Simulation summary

non-crystalline Ga-Zn oxide of metal composition Ga:Zn = 5:1, O atom (bonded to 2 Ga and 1 Zn; 2.79 Å from the defect) at an O vacancy with one H 2.1 Å away (charge -1; as H on metal; the missing O was bonded to 3 Ga; the metals nearest to the vacant site are Ga at 1.5 Å, Ga at 1.7 Å, Ga at 2.5 Å, Ga at 3.5 Å and Zn at 3.5 Å) by LAK on r²SCAN geometries (remark: such values missed their lab check; a learned potential made the glass; metals trap two of the electrons) => NQCC C_Q for ¹⁷O -4.85 MHz
transition state of the gas-phase ligand exchange Co(Me-amd)2 + BH3 → CoH(Me-amd) + BH2N(C(CH3)(NCH3))(CH3), quartet path, step 2 of 2; Me-amd: N,N'-dimethylacetamidinate by ωB97X-D3(BJ) => boron–nitrogen distance for the bond that the reaction forms 1.40 angstrom, boron-nitrogen bond order from Mayer analysis for the bond that the reaction forms 1.37
HI* dissociation into H* and I* on O-precovered, Si-terminated tetragonal WSi2(112) (14.5 O/nm²), supercell area of 1.24 nm² by rev-vdW-DF2 (remark: this method missed its lab check on clean surfaces' barriers; the layer has a lower arrangement that the search missed; the barrier may be too high, as the path starts above the reactants' lowest state; the surface itself rearranges; the layer rearranges into a higher form than its reference, and a lower one may exist; may include a further rebuilding of the surface) => apparent activation barrier, referenced to the gas-phase reactant 1.58 eV
polar orthorhombic ZrO2 (space group Pca2₁), on a (011) polar-phase template at 0% epitaxial strain, each phase in its own minimum-energy orientation by r²SCAN+rVV10 => mean Zr charge state from Bader partitioning, positive for electron loss 2.69 e, mean O charge state from Bader partitioning, positive for electron loss -1.35 e
a Si dangling bond (backed by one Ge, one O and one Si) near the interface of HfO2/SiO2 on Si0.5Ge0.5(001) strained to Si, 0.4 Å into the Si0.5Ge0.5 from interface 4, the lower (001) face of Si0.5Ge0.5 against SiO2, total charge 0, reaction: Si-H + HF → Si-F + H2 by HISS (remark: one path at one site in one model; an end point may not be fully relaxed; not checked against measurements) => Ea (forward) 1.84 eV, back-reaction barrier, Eb,rev 2.78 eV, energy of the final state relative to the initial state -0.94 eV
clean (0001) surface of β-Si3N4, Cl atom (bonded to Si, and to Si of the surface; Cl-Si 2.18 Å, Cl-surface Si 2.19 Å; one of 2 alike) of intact adsorbed Si2Cl6, areal coverage of 0.67 per square nanometer by PBEsol ΔSCF on r²SCAN+rVV10 geometries (remark: not checked against measurements; the surface is metastable, as it has a lower form; partly dissociated, with a bond stretched by over 18%; at best metastable, as a reacted form is lower) => Cl 2p3/2 XPS chemical shift referenced to the Cl atom bonded to Si in the free Si2Cl6 molecule -0.50 eV
InGaZnO4 in the amorphous state, O atom (bonded to 2 In, 1 Ga and 1 Zn; 2.61 Å from the defect) at an O vacancy with one H 3.5 Å away (charge -1; as H on metal; the missing O was bonded to 3 In and 1 Ga; the metals nearest to the vacant site are In at 1.6 Å, In at 1.8 Å, In at 2.2 Å, Zn at 3.5 Å and Ga at 3.6 Å) by HSE06 on r²SCAN geometries (remark: such values missed their lab check; a learned potential made the glass; metals trap two of the electrons, and in HSE06 such forms are almost never as stable as charge +1) => NQCC C_Q for ¹⁷O -1.09 MHz
surface-hydroxylated anatase TiO2(001) (4.7 OH_t/nm²), Al atom (bonded to 3 Cl, and to O of the surface) of intact adsorbed AlCl3, areal coverage of 0.78 per square nanometer by PBEsol ΔSCF on r²SCAN+rVV10 geometries (remark: not checked against measurements; the real surface's full reconstruction is left out) => XPS chemical shift of Al 2p3/2 vs. Al bonded to 3 Cl in AlCl3(g) -2.43 eV